{"formula": "orthorhombic silicon disulfide", "xc": "HSE06@PBE", "calculated E_g [eV]": 3.70}
{"formula": "ordered Hf0.25Ti0.25Zr0.5O2", "sg": "P-1, no. 2", "case": "(001)-plane biaxial strain: +1.5%", "xc": "HSE06 hybrid DFT", "calculated E_g [eV]": 3.99}
{"formula": "AlBNAs", "sg": "P-6m2, no. 187", "xc": "rVV10", "remark": "doubtful: it relaxed to a cell whose proportions differ from the given one's by over 8%", "calculated E_g [eV]": 0.23}
{"formula": "ordered Sn0.5Ge0.5Bi2Te4", "case": "two-dimensional crystal, uniaxial strain ε_xx = +2%, x ∥ shortest lattice vector", "xc": "rSCAN", "calculated E_g [eV]": 0.79}
{"formula": "CdZn2Mg3O6", "sg": "Pm, no. 6", "case": "ε = -2.4% along [010], all other strain components zero", "xc": "HSE06@PBE", "calculated E_g [eV]": 2.79}
{"formula": "Ga2SeS", "case": "sheet, +1% biaxial strain in its plane", "xc": "HSE06@PBE", "calculated E_g [eV]": 2.64}
{"formula": "Al3Y2Sc2N7", "sg": "Cm, no. 8", "case": "with the lattice vectors of Sc2In2Al3N7", "xc": "PW91", "calculated E_g [eV]": 0.84}
{"formula": "AlB3As4", "sg": "Imm2, no. 44", "xc": "r2SCAN meta-GGA", "calculated E_g [eV]": 0.83}
{"formula": "AuPb4", "sg": "Ccce", "xc": "DFT (PBEsol)", "calculated E_g [eV]": 0.00}
{"formula": "Li5SbO", "sg": "F-43m, no. 216", "case": "with the lattice vectors of Li5BiO", "xc": "r2SCAN meta-GGA", "calculated E_g [eV]": 1.24}
{"formula": "ordered Sn0.5Ge0.5Bi2Se4", "case": "two-dimensional crystal", "xc": "GLLB-SC", "calculated E_g [eV]": 1.03}
{"formula": "ordered Sc0.25In0.25Al0.5N", "sg": "P2/m, no. 10", "xc": "DFT (PBE)", "calculated E_g [eV]": 1.86}
{"formula": "InBSb2", "sg": "P-4m2", "case": "-2% biaxial strain in the (001) plane", "xc": "r2SCAN meta-GGA", "calculated E_g [eV]": 0.00}
{"formula": "TlO4Cl", "sg": "F-43m", "xc": "HSE06@PBE", "calculated E_g [eV]": 6.23}
{"formula": "TiSe2 (titanium diselenide)", "case": "two-dimensional crystal", "xc": "rSCAN", "calculated E_g [eV]": 0.00}
{"formula": "NaCrP2S7", "sg": "C2", "xc": "HSE06 hybrid DFT", "calculated E_g [eV]": 2.82}